c-hafnium oxide by GW (G0W0 from PBE) -> theoretical band gap 5.08 eV [experiment: HfO2 (monoclinic, P21/c): band gap 6.0 eV (approximate)]
AgAuSn₈ [#21] by WC -> theoretical band gap 0.00 eV
Nb₂PdSi₄Zr [#6] by DFT (PBEsol) -> theoretical band gap 0.00 eV
Cl₄Cu₂Hg [#121] by r2SCAN meta-GGA -> theoretical band gap 0.19 eV
C₁₂Zn [#191], on the lattice of LiC12 by vdW-DF-cx -> theoretical band gap 0.00 eV
CdS₂Zn [#156], +2% uniaxial strain along [0001] by HSEsol -> theoretical band gap 2.23 eV
CoHgPb₄ [#97] by revTPSS -> theoretical band gap 0.00 eV
Sr3AlN3 [P63/m], on the lattice of Sr3GaN3 by DFT (PBEsol) -> theoretical band gap 0.53 eV
BiLi₂NbO₆ [#146] by B3LYP -> theoretical band gap 3.20 eV
CoN2 [P-3m1] by vdW-DF-cx -> theoretical band gap 0.00 eV
cubic zirconia [#225] by DFT (PBEsol) -> theoretical band gap 3.24 eV [experiment: band gap 5.8 eV (cubic fluorite, indirect)]
IrAl [Pm-3m], on the lattice of NiAl by DFT-LDA -> theoretical band gap 0.00 eV
hexagonal zinc sulfide, -3.6% uniaxial strain along [11-20] by DFT (PBE) -> theoretical band gap 2.14 eV [experiment: unstrained ZnS (2H, P63mc): band gap 3.91 eV (2 K, gap at Gamma)]
SiSe2 [Ibam] by HSE03 -> theoretical band gap 2.17 eV [experiment: SiSe2 (phase not stated): band gap 2.4 eV]
1T-tin diselenide [#164], -1% biaxial strain in the (0001) plane by GW (G0W0 from LDA) -> theoretical band gap 0.79 eV [experiment: unstrained SnSe2 (CdI2 type, P-3m1): band gap 0.97 eV (single crystal, 300 K, indirect, forbidden transitions, optical absorption edge)]
C₂GeSi₉ [#156], +2.25% biaxial strain in the (0001) plane, other dimensions held by r2SCAN meta-GGA -> theoretical band gap 0.00 eV